[r2SCAN+rVV10] film of Pm-3m LaB₆ (111) on Fm-3m YB₁₂ (111): shortest distance across = 1.71 Å
[PBEsol] Cu₂Mg₉S₁₀ (P-3m1): magnetic moment = 0.00 μB per atom
[r2SCAN+rVV10 with HSE06 band edges] Fm-3m NaCl (110) on P4₂/nmc Zn₃P₂ (100), lattice match 3: valence offset (film less substrate) = -4.17 eV, conduction offset (film less substrate) = 1.35 eV
[HSE06] Tl2ZnSnO6 (Ibca): calculated band gap = 1.33 eV
[r2SCAN] ZrCoSi (Pnma): density = 6.68 g/cm³, energy above competing phases = -37 meV/atom, cohesive energy = 5.84 eV/atom, states at Fermi level = 0.45 per eV per atom
[r2SCAN] ordered Ga₀.₂₅Al₀.₇₅P (P-43m): shear modulus = 53 GPa, Young's modulus = 133 GPa
[r2SCAN] a-ZrO₂ covered by Ir₃Ti (remark: a learned potential made the glass; this method failed a lab check: effective work function on HfO₂): effective work function = 4.62 eV
[r2SCAN+rVV10] film of I4/mmm In (101) on Pnma TaVO₅ (100): shortest distance across = 2.23 Å, interface dipole = -1.95 eV